Calculated properties

* bare Cu(111) versus amorphous HfO2 with 6.7 OH per nm², initial uptake of trichloro(cyclopentadienyl)hafnium after the inhibitor bis(dimethylamino)dimethylsilane (100 Pa; a full layer wherever it stays), precursor at 10 Pa: transition-state theory on r²SCAN+rVV10 (no better than guessing on published processes) (remark: this method missed its lab check on sticking probabilities; first steps on ideal surfaces, not a film's selectivity; one patch of a glass that a learned potential made; the limits are for a further step that takes 1 s or no time; this approach missed its lab check on selectivity; uptake on HfO2 is rough) lower bound on log10 of the ratio of uptake rates, Cu(111) to HfO2, at 150 °C 10.2, lower bound on log10 of the ratio of uptake rates, Cu(111) to HfO2, at 250 °C 5.5, lower bound on log10 of the ratio of uptake rates, Cu(111) to HfO2, at 350 °C 2.3, upper limit of the log10 uptake-rate ratio Cu(111)/HfO2 at 150 °C 13.1, upper limit of the log10 uptake-rate ratio Cu(111)/HfO2 at 250 °C 11.2, upper limit of the log10 uptake-rate ratio Cu(111)/HfO2 at 350 °C 9.9